First-principles data

Crystal; Case; Method; Remark; Result
single layer of MoS2 in which 2.9 S per nm² have been exchanged for O; surface area of 1.40 nm² per cell; RPBE//r²SCAN+rVV10; -; shift of the vacuum level from the unmodified surface (against the potential deep in the slab) 0.28 eV
gas-phase dissociative electron attachment e⁻ + Htriaz → (CH3)2CHNHNNC(CH3)2⁻ + H; parent molecule: 1,3-diisopropyltriazene; PBE0-D3(BJ)//ωB97X-D3(BJ); not checked against measurements; thermochemical threshold energy at 0 K 2.65 eV